We ran r2SCAN on Ti2VIr2B2 (Cmmm, #65) and found that its maximum local magnetic moment is 1.04 μB, its spontaneous magnetization is 0.00 T, its magnitude of the spin polarisation of the Fermi-level density of states is 0.0 % and its lowest energy among non-FM spin configurations, referenced to FM is -15 meV per magnetic atom.